Calculated properties

Calculations on Cs2Ac2IrO7 (space group R-3c) with DFT (r2SCAN) yield a magnetization M of 0.0 μB per atom.
Calculations on AgNi2IO6 (space group R3, No. 146) with r²SCAN+U yield a magnetization M of 0.0 μB per atom.
Calculations on Rb4NpF10 (space group I4/m, No. 87) with r²SCAN+U yield a magnetization M of 0.1 μB per atom.
With DFT (r2SCAN), we obtain for V5Ni7 (space group C2/m) a magnetization M of 0.0 μB per atom.
Calculations on HgRu2O6 (space group P-31m) with DFT (r2SCAN) yield a magnetization M of 0.0 μB per atom.
With DFT (r2SCAN), we obtain for Sr2In (space group P-62m, No. 189) a magnetization M of 0.2 μB per atom.
With DFT (r2SCAN), we obtain for CrPa2O7 (space group R-3m, No. 166) a magnetization M of 0.2 μB per atom.
With r²SCAN+U, we obtain for SrCr10O15 (space group Cmce, No. 64) a magnetization M of 0.0 μB per atom.
Calculations on Cu2FeIrO4 (space group P-3m1, No. 164) with r²SCAN+U yield a magnetization M of 0.0 μB per atom.
With DFT (r2SCAN), we obtain for Na5EuTaP4 (space group Cc, No. 9) a magnetization M of 0.6 μB per atom.
Calculations on K3La3US8 (space group R-3m, No. 166) with r²SCAN+rVV10 yield a magnetization M of 0.1 μB per atom.
With DFT (r2SCAN), we obtain for Sc2MnFeGe2C (space group Cm, No. 8) a magnetization M of 0.0 μB per atom.
Calculations on Ca8CuZn2 (space group C2/m, No. 12) with DFT (r2SCAN) yield a magnetization M of 0.0 μB per atom.
With r²SCAN+U, we obtain for CeLuO3 (space group Pnma) a magnetization M of 0.2 μB per atom.
With r²SCAN+U, we obtain for BaCrF5 (space group C2/c, No. 15) a magnetization M of 0.0 μB per atom.
With DFT (r2SCAN), we obtain for chromium carbodiimide (space group R-3c, No. 167) a magnetization M of 0.5 μB per atom.
With DFT (r2SCAN), we obtain for Ta2CrFe3 (space group R-3m, No. 166) a magnetization M of 0.0 μB per atom.
With DFT (r2SCAN), we obtain for Cu2GaAlO2(AsO4)2 (space group P21, No. 4) a magnetization M of 0.0 μB per atom.
With DFT (r2SCAN), we obtain for CuGa2O4 (space group P4122) a magnetization M of 0.0 μB per atom.
Calculations on Mn2Ni2IrPtAl2 (space group P-4m2, No. 115) with DFT (r2SCAN) yield a magnetization M of 1.2 μB per atom.
Calculations on La2NiPt4Sn3 (space group P-4m2, No. 115) with DFT (r2SCAN) yield a magnetization M of 0.0 μB per atom.
With r²SCAN+U+rVV10, we obtain for K2AgCuCl5 (space group Cmc21, No. 36) a magnetization M of 0.0 μB per atom.
Calculations on MoMnIr6 (space group P4/mmm, No. 123) with DFT (r2SCAN) yield a magnetization M of 0.5 μB per atom.
With r²SCAN+U, we obtain for Y4MgCr3O12 (space group P-1, No. 2) a magnetization M of 0.1 μB per atom.
Calculations on Y12Co6Ag (space group Im-3, No. 204) with DFT (r2SCAN) yield a magnetization M of 0.0 μB per atom.
Calculations on Mg2MnNbO6 (space group P1, No. 1) with r²SCAN+U yield a magnetization M of 0.0 μB per atom.
Calculations on MnPt15Cu4 (space group P4/mmm, No. 123) with DFT (r2SCAN) yield a magnetization M of 0.0 μB per atom.
With DFT (r2SCAN), we obtain for NiRhIr (space group C2/m) a magnetization M of 0.3 μB per atom.
Calculations on Sc4Mg (space group I4/m, No. 87) with DFT (r2SCAN) yield a magnetization M of 0.6 μB per atom.
Calculations on Li2FeW2O8 (space group P-1, No. 2) with r²SCAN+U yield a magnetization M of 0.0 μB per atom.
With r²SCAN+rVV10, we obtain for Ra2VSe4 (space group P21/m, No. 11) a magnetization M of 0.0 μB per atom.
With r²SCAN+rVV10, we obtain for K2Sc2UTe6 (space group C2/m) a magnetization M of 0.0 μB per atom.